Simulation summary

one Au atom on suspended single-layer 1T-HfSe₂ with a closest-spaced pair of V_Se, one per face by rev-vdW-DF2 on r2SCAN+rVV10 geometries (remark: the same calculation in r2SCAN+rVV10 missed its lab check; the empty opening is metastable) → adsorption energy at the most stable site, relative to the isolated atom (positive = bound) 4.50 eV, E_TS − E_free atom for penetration through the sheet -3.62 eV, lowest-energy-site energy with respect to an adatom on the pristine monolayer -3.06 eV, transition-state energy for passing through the sheet, relative to an adatom on the pristine sheet -2.17 eV
Cu (Fm3̄m), Zr-N pair (Zr on Cu's site and interstitial N), supercell size: 108 sites by r²SCAN (remark: not checked against measurements) → maximum binding energy among the configurations examined (attraction positive) 1.145 eV
Mn single atom on defective free-standing 1H-WSe₂ monolayer with a four-atom vacancy (1 W + 3 neighbouring Se) cut from the upper side by r2SCAN+rVV10 (remark: this method missed its lab check) → adsorption energy at the most stable site, relative to the isolated atom (positive = bound) 4.19 eV, E_TS − E_free atom for penetration through the sheet -4.12 eV, most favourable site energy per Mn atom relative to bulk Mn -0.74 eV, ΔE_TS for passing through the sheet (ref. bulk Mn) -0.67 eV, lowest-energy-site energy with respect to an adatom on the pristine monolayer -3.68 eV, transition-state energy for passing through the sheet, relative to an adatom on the pristine sheet -3.61 eV
one Ni atom on free-standing pristine graphene sheet under 6% biaxial tension by rev-vdW-DF2 on r2SCAN+rVV10 geometries (remark: the same calculation in r2SCAN+rVV10 missed its lab check) → adsorption energy at the most stable site, relative to the isolated atom (positive = bound) 2.15 eV, E_TS − E_free atom for penetration through the sheet 0.98 eV
one Pb atom on free-standing monolayer 1H-WS2 with two neighbouring empty S columns by rev-vdW-DF2 on r2SCAN+rVV10 geometries (remark: the same calculation in r2SCAN+rVV10 missed its lab check) → adsorption energy at the most stable site, relative to the isolated atom (positive = bound) 3.24 eV, E_TS − E_free atom for penetration through the sheet 1.26 eV, lowest-energy-site energy with respect to an adatom on the pristine monolayer -2.25 eV, transition-state energy for passing through the sheet, relative to an adatom on the pristine sheet 2.25 eV
one Zn atom on suspended single-layer 1H-WSe₂ with two adjacent Se2 double vacancies, each an empty column by RPBE on r2SCAN+rVV10 geometries (remark: the same calculation in r2SCAN+rVV10 missed its lab check) → adsorption energy at the most stable site, relative to the isolated atom (positive = bound) 0.15 eV, E_TS − E_free atom for penetration through the sheet 1.12 eV, lowest-energy-site energy with respect to an adatom on the pristine monolayer -0.28 eV, transition-state energy for passing through the sheet, relative to an adatom on the pristine sheet 0.99 eV
single Sr atom on unsupported monolayer hexagonal BN with a six-atom ring hole passivated by 6 H, one per rim atom by RPBE on r2SCAN+rVV10 geometries (remark: the same calculation in r2SCAN+rVV10 missed its lab check) → adsorption energy at the most stable site, relative to the isolated atom (positive = bound) -0.18 eV, E_TS − E_free atom for penetration through the sheet 1.93 eV, lowest-energy-site energy with respect to an adatom on the pristine monolayer 0.05 eV, transition-state energy for passing through the sheet, relative to an adatom on the pristine sheet 1.80 eV
one hafnium atom on an unsupported 1H-MoSe₂ monolayer with a pair of selenium vacancies stacked directly above one another in the two faces by HSE06+rVV10 on r2SCAN+rVV10 geometries (remark: the same calculation in r2SCAN+rVV10 missed its lab check) → adsorption energy at the most stable site, relative to the isolated atom (positive = bound) 6.64 eV, E_TS − E_free atom for penetration through the sheet -4.69 eV, lowest-energy-site energy with respect to an adatom on the pristine monolayer -4.43 eV, transition-state energy for passing through the sheet, relative to an adatom on the pristine sheet -2.48 eV